We ran ωB97M-V/SMD//B3LYP-D4 with no outer waters on [Ga(C$_{6}$H$_{12}$NO$_{4}$)(H$_{2}$O)$_{2}$]2+ in water (octahedral, singlet, ligand bound by 2 alcohol OH, 1 amine N and 1 carboxyl O, protonated at coordinated alcohol O ×2; ligand, in any protonation state: bicinate) and found that its Wiberg index of the gallium–carboxyl oxygen bond is 0.49, its Wiberg bond order of the Ga–OH bond to the ligand's alcohol group is 0.36, its Wiberg bond order of the Ga–N(amine) bond is 0.39, its smallest WBI between Ga and a coordinated water molecule is 0.38 and its maximum Ga–OH₂ Wiberg bond index is 0.43.